Computed values

With r2SCAN meta-GGA, we obtain for the (0001) facet of rhombohedral titanium gallium carbide (Ti3Ga2C2) (No. 166) a workfunction of 4.5 eV.
With r2SCAN meta-GGA, we obtain for the (311) facet of orthorhombic CaLaGa3OS6 (No. 35) a surface energy per unit area of 0.7 J m-2.
Calculations on the (10-11) facet of hexagonal HfB2 with r2SCAN meta-GGA yield an E_ads(F) from r2SCAN of -1.609 eV.
With HSE06 hybrid DFT, we obtain for monoclinic thallium indium selenide (TlIn5Se7) (No. 11) a calculated E_g^dir of 0.76 eV and a calculated electronic band gap E_g with SOC included of 0.74 eV.
Calculations on monoclinic TiOF (No. 14) with r2SCAN meta-GGA yield a bulk modulus K of 150 GPa.
With HSE06 hybrid DFT, we obtain for orthorhombic yttrium titanium oxide (Y2Ti3O9) (No. 62) a calculated E_g^dir of 3.91 eV and a calculated electronic band gap E_g with SOC included of 3.88 eV.
Calculations on cubic Mg-Au-Zn compound MgAuZn2 (No. 225) with r2SCAN meta-GGA yield an E_f of -0.2 eV atom⁻¹.
Calculations on the (01-15) facet of rhombohedral lead magnesium fluoride (PbMgF6) (No. 148) with r2SCAN meta-GGA (remark: may be polar) yield a surface energy per unit area of 1.3 J m-2.
When Mn2SiO4 (Pnma) is measured, the ordered moment is 4.33 μB (tephroite, single crystal, for Mn, 20 K, M2 site, antiferromagnetic component, in applied magnetic field, polarized neutron diffraction). With r2SCAN+U+rVV10, we obtain for Mn2SiO4 (Pnma) a largest atomic magnetic moment of 4.25 Bohr magnetons, a spontaneous magnetization of 0.00 T and an energy of the lowest non-ferromagnetic order relative to the ferromagnetic state of -25 meV per magnetic atom.
With PBEsol against the same mixture relaxed again, we obtain for stannite-type Cu2HgGeTe4 (compare: mixture) a PBEsol energy relative to the mixture of competing phases of 7 meV per atom.
With r2SCAN meta-GGA, we obtain for the (010) facet of monoclinic CdZn7Te8O32 (No. 5) a surface energy per unit area of 0.7 J m-2.
Calculations on rhombohedral Mn-Pd-Al compound MnPd4Al3 (No. 166) with r2SCAN meta-GGA yield a largest atomic magnetic moment of 4.12 Bohr magnetons, a spontaneous magnetization of 0.45 T, an unsigned degree of spin polarisation at E_F of 12 % and an energy of the lowest non-ferromagnetic order relative to the ferromagnetic state of 8 meV per magnetic atom.
With r2SCAN meta-GGA, we obtain for hexagonal Nb-Pt compound Nb5Pt3 (No. 193) a volume of 17 Å³ per atom.
Calculations on cubic calcium hafnium oxide (Ca6HfO8) (No. 225) with r2SCAN meta-GGA yield a volume of 14 Å³ per atom.
With r2SCAN meta-GGA, we obtain for rhombohedral silver scandium indium fluoride (AgSc8In7F48) (No. 148) a volume of 15 Å³ per atom.
With derived from a search for surface states (r2SCAN), we obtain for chalcopyrite-type ZnGeP2 (remark: may differ on a face or cut of like energy) a bulk bandgap retention at the surface with a semilocal functional of 53 %.
With r2SCANh, we obtain for monoclinic Sn8Nb7O24(AsO4) (No. 8) a calculated electronic band gap E_g with SOC included of 2.57 eV, a mass density of 5.69 g/cm³ and an energy relative to competing phases of 167 meV per atom.
Calculations on a neutral vacancy on the N sublattice in orthorhombic zirconium titanium nitride (ZrTi2N) (No. 65) (in the nitrogen-rich limit) with r2SCAN meta-GGA yield a formation energy E_f of 4.7 eV.
Calculations on monoclinic GaAl7C32N16H32Br24 (No. 5) with r2SCAN+D4 yield a volume of 15 Å³ per atom.
Calculations on the (110) facet of tetragonal Ga2SiTe (No. 122) with r2SCAN meta-GGA yield an electron affinity (semilocal DFT) of 3.81 eV and a semilocal IP of 4.92 eV.
Calculations on tetragonal Sr2Cu2CoO2Se2 (No. 139) with r2SCAN+rVV10 yield a mass density of 6.23 g/cm³, an energy relative to competing phases of 23 meV per atom and a cohesive energy of the solid of 4.68 eV atom⁻¹.
With r2SCAN+U+rVV10, we obtain for the (21-2) facet of monoclinic indium molybdenum oxide (InMoO3) (No. 11) a surface energy per unit area of 1.0 J m-2.
Calculations on the (111) facet of cubic Hf-Zn compound HfZn3 (No. 221) (slab: large) with the study of adsorption in BEEF-vdW (on RPBE's structures) yield a BEEF-vdW ensemble uncertainty in the H adsorption energy of 0.06 eV, a BEEF-vdW ensemble uncertainty in the N adsorption energy of 0.44 eV and a BEEF-vdW ensemble uncertainty in the adsorption energy difference between H and N of 0.41 eV.
Experimentally, Ni (fcc, Fm-3m) has a mean surface energy of 2.27 J/m² (value for 0 K). With r2SCAN meta-GGA, we obtain for the (20-21) facet of hexagonal close-packed Ni a surface energy per unit area of 2.2 J m-2.
With r2SCAN meta-GGA, we obtain for orthorhombic barium praseodymium nickel oxide (BaPr2NiO5) (No. 71) (remark: 4f moments left out) a magnetic moment per atom of 0.0 Bohr magnetons per atom.
With r2SCAN+D4, we obtain for rhombohedral bismuth antimonide (Bi3Sb) (No. 160) a magnetic moment per atom of 0.0 Bohr magnetons per atom.
With the study of adsorption in BEEF-vdW (on RPBE's structures), we obtain for the (10-10) facet of hexagonal rhodium tantalum sulfide (Rh2Ta9S6) (No. 189) a BEEF-vdW ensemble uncertainty in the H adsorption energy of 0.10 eV.
Calculations on tetragonal Nb-Ni-Al compound NbNi2Al5 (No. 139) with r2SCAN meta-GGA yield a magnetic moment per atom of 0.0 Bohr magnetons per atom.
With the study of adsorption in HSE06+D4 (starting from r2SCAN's structures), we obtain for the (021) facet of orthorhombic magnesium platinum oxide (MgPt3O6) (No. 65) a H2O adsorption energy (HSE06+D4) of -1.33 eV.
Calculations on cubic Nb-Fe-Co compound NbFe7Co24 (No. 221) with r2SCAN meta-GGA yield a largest atomic magnetic moment of 3.00 Bohr magnetons, a spontaneous magnetization of 1.97 T, an unsigned degree of spin polarisation at E_F of 56 % and an energy of the lowest non-ferromagnetic order relative to the ferromagnetic state of 57 meV per magnetic atom.
With r2SCAN+U, we obtain for monoclinic Sr15Co8SnNb8O48 (No. 5) a volume of 12 Å³ per atom.
With r2SCAN+rVV10, we obtain for cubic gadolinium thallium oxide (Gd3TlO) (No. 221) a volume of 22 Å³ per atom.